DFT results

We ran optPBE-vdW on Al2 As4 B1 Ga1 (Pm) and found that its formation enthalpy is -0.26 eV per atom.
When Ag2 Mg1 Sn1 Te4 (I-4) (-1.2% axial strain in the [100] direction) is calculated with HSE06, the length of lattice vector c is 12.83 Å, the ρ_calc is 5.356 g/cm3, the mean nearest-neighbor separation is 2.785 Å, the minimum first-shell distance around Mg is 2.795 Å, the maximum first-shell Mg–neighbour separation r_max is 2.796 Å and the mean ε_trans is 0.487 %.
We ran PBEsol on Pb1 Se2 (Pa-3) and found that its mean atomic volume is 30.4 Å3/atom.
We ran DD-RSH-CAM on La4 O9 Sr3 (R3) and found that its calculated bandgap energy is 6.01 eV.
When Co6 Ta1 V1 (Cmmm) is calculated with PBEsol, the density of electronic states g(E) within roughly 0.2 eV on either side of the Fermi level is 1.109 states/eV per atom, the spin polarisation of the electronic states near the Fermi level is -31.04 %, the VRH shear modulus G is 115.0 GPa, the Young's modulus (Voigt–Reuss–Hill average) is 297.2 GPa, the highest spin magnetic moment among all atomic sites is 0.978 Bohr magnetons and the polycrystalline Poisson's ratio ν (Hill average) is 0.291.
We ran HSE06 on Ge2 Pb1 (P-3m1) (constrained to the SnGe2 lattice) and found that its calculated bandgap energy is 0.00 eV.
We ran r²SCAN+D3(BJ) on CH2N4 (P1) and found that its softest optical mode frequency at q = 0 (negative if unstable) is 133.3 cm⁻¹.
We ran PET-MAD-S 1.6+D3(BJ) (machine-learned potential) on K2 Li1 Na1 S1 Se1 (Pmm2) (remark: without LO-TO splitting) and found that its top zone-centre optical mode is 307 cm⁻¹.
When Nb1 O4 Y1 (I4_1/amd) (strained +3% in shear between [100] and [001]) is calculated with r²SCAN, the mean nearest-neighbor separation is 1.912 Å, the minimum first-shell distance around O is 1.832 Å and the maximum first-shell O–neighbour separation r_max is 1.853 Å.
When B1 P1 Si2 (I-42d) (P = 12 GPa) is calculated with r²SCAN, the a-axis lattice constant is 4.831 Å, the length of lattice vector c is 9.591 Å, the ρ_calc is 2.907 g/cm3, the mean nearest-neighbor separation is 2.026 Å, the minimum first-shell distance around P is 2.235 Å and the maximum first-shell P–neighbour separation r_max is 2.235 Å.
When Ga1 In4 P5 (I-4) is calculated with r²SCAN, the electron effective mass is 0.08 mₑ.
We ran revTPSS on CaMgSe2 (Cmcm) and found that its mean atomic volume is 25.6 Å3/atom.
We ran HSE06 on antiperovskite Sr3SnO (Pm-3m) and found that its formation enthalpy is -1.57 eV per atom.
We ran HSEsol on O6 Pb1 Sb2 (C2/m) and found that its compression modulus is 98 GPa.
In experiments on Co1 Si2 (Fm-3m), the formation enthalpy is -0.356 eV/atom (298 K). When Co1 Si2 (P4/mmm) is calculated with OFR2, the formation enthalpy is -0.32 eV per atom.
We ran AM05 on NaK3S2 (P-4m2) and found that its mean atomic volume is 31.2 Å3/atom.
In the lab, F6 Na2 Sn1 (tetragonal) shows a density of 3.64 g/cm³. We ran r²SCAN on F6 Na2 Sn1 (P-31m) and found that its a-axis lattice constant is 5.431 Å, its length of lattice vector c is 4.739 Å, its ρ_calc is 3.822 g/cm3 and its mean nearest-neighbor separation is 2.045 Å.
When Ba2 O18 Pb1 V6 (C222) is calculated with vdW-DF2, the electron effective mass is 2.85 mₑ.
We ran GAM on La1 O6 Ru1 Sr2 (R-3) (remark: not the ground state) and found that its hole eff. mass (directional harmonic avg.) is 3.700 mₑ and its highest spin magnetic moment among all atomic sites is 2.134 Bohr magnetons.
When Cd1 F6 Sr1 Zn1 (P312) (under biaxial strain of +2% in the (0001) plane, other dimensions fixed) is calculated with PBEsol (remark: without LO-TO splitting), the top zone-centre optical mode is 397 cm⁻¹.
When Ba1 Mg1 Se4 Zr1 (P4/nbm) is calculated with PET-OMAD-S+D3(BJ) (machine-learned potential) (remark: without LO-TO splitting), the top zone-centre optical mode is 351 cm⁻¹.
When Ge2 Sb2 Ti1 Zr1 (P4mm) is calculated with r²SCAN, the ρ_calc is 7.304 g/cm3, the mean nearest-neighbor separation is 2.798 Å, the a-axis lattice constant is 3.761 Å, the length of lattice vector c is 8.483 Å and the mean bond length between the Ti site and its 9 nearest neighbours is 2.841 Å.
We ran MACE-MPA-0 (machine-learned potential) on Ni3Pb (P63/mmc) and found that its formation enthalpy is 0.14 eV per atom.
We ran HSE06 on Cd1 Mg5 O6 (P-6m2) (constrained to the Mg5ZnO6 lattice) and found that its strong optical absorption onset E_onset at 10 μm⁻¹ is 6.152 eV, its power reflection coefficient at 589 nm is 6.281 %, its real refractive index (589 nm) is 1.669, its Im(ñ) at 589 nm is 0.000, its real refractive index (193 nm) is 1.833 and its Im(ñ) at 193 nm is 0.181.